DFT-PBEsol gives intermetallic CrPd$_{12}$Zn$_{3}$ (P4/mmm, no. 123) a density of 11.17 g/cm³, a mean distance to the nearest neighbour of 2.702 Å, a lattice constant a of 3.836 Å, a lattice constant c of 15.41 Å and a mean distance from the Pd site to its 12 nearest neighbours of 2.716 Å.
DFT-r2SCAN gives intermetallic V$_{2}$WRe$_{2}$ (R$\bar{3}$m, no. 166) a density of 15.32 g/cm³, a mean distance to the nearest neighbour of 2.627 Å, a lattice constant a of 4.317 Å, a lattice constant c of 13.26 Å and a mean distance from the Re site to its 8 nearest neighbours of 2.649 Å.
DFT-r2SCAN gives Cu$_{3}$S$_{2}$Se (P$\bar{4}$m2, no. 115) a density of 5.094 g/cm³, a mean distance to the nearest neighbour of 2.259 Å, a lattice constant a of 3.725 Å, a lattice constant c of 15.68 Å and a mean distance from the Cu site to its 4 nearest neighbours of 2.276 Å.
DFT-PBEsol gives iron copper aluminum carbide (Fe$_{2}$CuAlC) (P4/mmm, no. 123) a density of 6.769 g/cm³, a mean distance to the nearest neighbour of 2.021 Å, a lattice constant a of 3.714 Å, a lattice constant c of 3.810 Å and a mean distance from the Cu site to its 2 nearest neighbours of 1.905 Å.
DFT-PBEsol predicts that Na2MgH4 (I4/mmm) has a density of 1.436 g/cm³, a mean distance to the nearest neighbour of 2.017 Å, a lattice constant a of 3.779 Å, a lattice constant c of 12.04 Å and a mean distance from the Mg site to its 6 nearest neighbours of 1.920 Å.
DFT-r2SCAN gives aluminum molybdenum carbide (Al$_{2}$MoC$_{2}$) (P$\bar{6}$m2, no. 187) a density of 4.915 g/cm³, a mean distance to the nearest neighbour of 2.060 Å, a lattice constant a of 3.097 Å, a lattice constant c of 14.15 Å and a mean distance from the Al site to its first shell of neighbours of 2.136 Å.
DFT-HSE06 gives CsY2H7 (Cmmm) a density of 3.126 g/cm³, a mean distance to the nearest neighbour of 2.260 Å, a lattice constant a of 6.778 Å, a lattice constant b of 11.48 Å, a lattice constant c of 4.339 Å and a mean distance from the H site to its first shell of neighbours of 2.344 Å.
DFT-r2SCAN predicts that SnCd$_{3}$SeTe$_{3}$ (R3m, no. 160) has a density of 5.278 g/cm³, a mean distance to the nearest neighbour of 2.809 Å, a lattice constant a of 4.664 Å, a lattice constant c of 45.97 Å and a mean distance from the Sn site to its 4 nearest neighbours of 2.946 Å.
DFT-PBEsol gives intermetallic VMnCoPt (Pmmm, no. 47) (remark: doubtful) a density of 12.32 g/cm³, a mean distance to the nearest neighbour of 2.562 Å, a lattice constant a of 3.595 Å, a lattice constant b of 3.651 Å, a lattice constant c of 3.693 Å and a mean distance from the Pt site to its 12 nearest neighbours of 2.579 Å.
DFT-HSE06 gives Cd$_{2}$CoC$_{10}$N$_{4}$O$_{8}$H$_{14}$Cl$_{4}$ (P$\bar{1}$, no. 2) a density of 2.231 g/cm³, a mean distance to the nearest neighbour of 1.312 Å, a lattice constant a of 6.636 Å, a lattice constant c of 10.64 Å and a mean distance from the Co site to its 4 nearest neighbours of 2.098 Å.
DFT-PBEsol gives copper magnesium chloride (Cu$_{2}$MgCl$_{4}$) (C2, no. 5) a density of 3.237 g/cm³ and a mean distance to the nearest neighbour of 2.302 Å.
DFT-r2SCAN gives In2AlSe4 (P-42c) a density of 4.672 g/cm³, a mean distance to the nearest neighbour of 2.507 Å, a lattice constant a of 5.661 Å and a lattice constant c of 12.70 Å.
DFT-PBEsol predicts that Nb$_{4}$MoSi$_{3}$C$_{8}$ (P3m1, no. 156) has a density of 5.421 g/cm³, a mean distance to the nearest neighbour of 1.974 Å, a lattice constant a of 3.202 Å, a lattice constant c of 22.35 Å and a mean distance from the Nb site to its 4 nearest neighbours of 2.063 Å.
DFT-PBEsol gives barium iron oxide (Ba$_{2}$Fe$_{3}$O$_{5}$) (Cmmm, no. 65) a density of 5.983 g/cm³, a mean distance to the nearest neighbour of 2.060 Å, a lattice constant a of 3.853 Å, a lattice constant b of 19.05 Å, a lattice constant c of 3.949 Å and a mean distance from the Fe site to its 4 nearest neighbours of 1.908 Å.
DFT-r2SCAN predicts that intermetallic TiTaRe$_{4}$ (F$\bar{4}$3m, no. 216) has a density of 16.66 g/cm³, a mean distance to the nearest neighbour of 2.724 Å, a lattice constant a of 7.295 Å and a mean distance from the Re site to its 6 nearest neighbours of 2.579 Å.
DFT-HSE06 gives BaMgAg2As2O8 (P-3) a density of 5.663 g/cm³, a mean distance to the nearest neighbour of 1.901 Å, a lattice constant a of 5.483 Å, a lattice constant c of 7.380 Å and a mean distance from the As site to its 4 nearest neighbours of 1.696 Å.
DFT-r2SCAN predicts that InGa$_{3}$Sb$_{2}$As$_{2}$ (R3m, no. 160) (at 8 GPa) has a density of 6.090 g/cm³, a mean distance to the nearest neighbour of 2.457 Å and a mean distance from the Sb site to its 4 nearest neighbours of 2.560 Å.
DFT-PBEsol gives intermetallic Co$_{5}$Cu$_{2}$Ti$_{7}$ (P4/mmm, no. 123) a density of 6.917 g/cm³, a mean distance to the nearest neighbour of 2.550 Å, a lattice constant a of 2.954 Å, a lattice constant c of 20.82 Å and a mean distance from the Ti site to its first shell of neighbours of 2.664 Å.
DFT-r2SCAN gives Pb$_{3}$SiSe (Imma, no. 74) a density of 7.879 g/cm³, a mean distance to the nearest neighbour of 2.908 Å, a lattice constant a of 7.435 Å, a lattice constant b of 9.310 Å, a lattice constant c of 8.874 Å and a mean distance from the Pb site to its first shell of neighbours of 2.989 Å.
DFT-PBEsol gives indium nickel fluoride (InNiF$_{6}$) (R$\bar{3}$, no. 148) (spins alternating (0001) planes) a density of 4.758 g/cm³ and a mean distance to the nearest neighbour of 1.892 Å.
DFT-r2SCAN predicts that lanthanum nickel aluminum silicide (La$_{2}$Ni$_{4}$Al$_{3}$Si) (P$\bar{4}$m2, no. 115) has a density of 5.995 g/cm³, a mean distance to the nearest neighbour of 2.566 Å, a lattice constant a of 4.212 Å, a lattice constant c of 9.703 Å and a mean distance from the Ni site to its first shell of neighbours of 2.419 Å.
DFT-PBEsol predicts that intermetallic WNiCoCu (F$\bar{4}$3m, no. 216) has a density of 12.82 g/cm³, a mean distance to the nearest neighbour of 2.485 Å, a lattice constant a of 5.740 Å and a mean distance from the Ni site to its 8 nearest neighbours of 2.485 Å.
r²SCAN+rVV10 gives bismuth chromium chloride (BiCrCl$_{6}$) (C2, no. 5) a density of 3.700 g/cm³, a mean distance to the nearest neighbour of 2.403 Å, a lattice constant a of 6.499 Å, a lattice constant b of 11.31 Å, a lattice constant c of 6.177 Å and a β of the conventional cell of 110.6 °.
r²SCAN+D3(BJ) predicts that AgF$_{3}$ (silver trifluoride) (C2/m, no. 12) has a density of 4.780 g/cm³, a mean distance to the nearest neighbour of 2.072 Å, a lattice constant a of 5.852 Å, a lattice constant b of 10.01 Å, a lattice constant c of 4.362 Å and a β of the conventional cell of 116.3 °.